Calculated properties

r²SCAN on r²SCAN+rVV10 geometries run on bare a-InGaZnO4 surface, surface O atom (bonded to Ga, and to Mo of the adsorbate; 0.2 Å below the adsorbate-free surface's top heavy atom) beside intact adsorbed MoF6, adsorbed at an areal density of 0.86/nm² (remark: one small patch, and a learned potential made the glass; partly dissociated, with a bond stretched by over 18%; a bond of the surface opens) finished: ground-state QTAIM charge of O = -0.94 e
DFT (r2SCAN) run on baddeleyite-type hafnium oxide, substitutional Au on the Hf site, charge +1, atom: O with 1 Au at 1.98 Å and 2 Hf at 2.10 to 2.13 Å, 2.0 Å from the defect finished: O Bader charge q (ground state) = -1.02 e, change in O Bader charge relative to the perfect crystal = 0.27 e
DFT (r2SCAN) run on baddeleyite (zirconia), substitutional Cl on the O site, +1 charge state, on the oxygen site with 3 zirconium neighbors between 2.05 and 2.16 Å finished: average Bader charge of 3 O atoms 3.0 Å from the defect center (lower-valued of 2 types at that distance) = -1.35 e, O QTAIM charge (single atom, 3.0 Å from the defect centre, higher-valued of 2 site types there) = -1.30 e, Bader partial charge q on one zirconium atom lying 3.1 Å from the defect center = 2.66 e, Bader partial charge q on one zirconium atom lying 3.3 Å from the defect center = 2.67 e, Bader partial charge q on one oxygen atom lying 3.3 Å from the defect center = -1.30 e, Bader partial charge q on one zirconium atom lying 3.5 Å from the defect center = 2.66 e
r²SCAN on r²SCAN+rVV10 geometries run on am-SiO2 with a surface OH concentration of 4.1 per nm², surface O atom (bonded to Si, and to Si of the adsorbate; 0.4 Å below the adsorbate-free surface's top heavy atom) beside the adsorbed product of the step O-Si(OEt)3* + H2O → O-Si(OH)(OEt)2* + EtOH (earlier: Si(OEt)4 binds at O-H and loses OEt as EtOH), adsorbed at an areal density of 0.69/nm² (remark: one small patch, and a learned potential made the glass; the surface is metastable, as it has a lower form; the product may have lower forms) finished: ground-state QTAIM charge of O = -1.62 e, net Bader charge of the core-ionized oxygen atom, core-hole charge included = -0.91 e
r²SCAN on r²SCAN+rVV10 geometries run on surface-hydroxylated (0001) α-Al2O3 (areal density of bridging OH = 15.3 nm⁻²), surface O atom (bonded to H and 2 Al, and to Hf of the adsorbate; donating 2 H bonds to O; level with the adsorbate-free surface's top heavy atom; O-Al 1.88 to 2.03 Å, O-adsorbate Hf 2.20 Å) beside the adsorbed product of the step O-HfCl3* + H2O → O-HfCl2(OH)* + HCl (earlier: HfCl4 binds at O-H and loses Cl as HCl), adsorbed at an areal density of 0.73/nm² (remark: the product may have lower forms) finished: ground-state QTAIM charge of O = -1.49 e, net Bader charge of the core-ionized oxygen atom, core-hole charge included = -0.94 e
DFT (r2SCAN) run on orthorhombic Hf0.5Zr0.5O2 between TiN(111) electrodes with 5.6 more O per nm², O atom (bonded to 1 Hf at 2.03 Å and 3 Ti at 2.12 to 2.15 Å; 3.1 Å from the defect's centre; 1.2 Å outside the electrode's outer plane that the polarization points towards) at Al on Hf's site (3.1 Å into the orthorhombic Hf0.5Zr0.5O2 from the electrode's outer plane that the polarization points towards) in a stack (remark: one small model of the interface; the oxide has a head-to-head domain wall) finished: ground-state QTAIM charge of O = -1.39 e
r²SCAN on r²SCAN+rVV10 geometries run on (0001)-oriented wurtzite-phase ZnO, surface-hydroxylated to 5.6 bridging OH groups/nm², O atom (in ClMoO2; bonded to Mo) of the adsorbed product of the step O-H* + MoO2Cl2 → O-MoO2Cl* + HCl, adsorbed at an areal density of 0.92/nm² (remark: the slab has an unscreened polarization field; the product may have lower forms; less sure, as electrons probably drifted into a level that the hole pulls down) finished: net Bader charge of the core-ionized oxygen atom, core-hole charge included = -0.51 e, change in adsorbate Bader electron population from the ground state to the core-hole state (overestimates electron transfer) = 0.44
DFT (r2SCAN) run on one oxygen atom introduced into the amorphous TiN structure, single cell, lowest-energy site, Ti neighbors at 1.95, 1.99, 2.02 and 2.05 Å (remark: a learned potential made the glass) finished: Bader effective charge of O = -1.32 e, O partial volume (approx.) = 4.4 Å³, largest shift in a host atom's position (one titanium atom) = 1.21 Å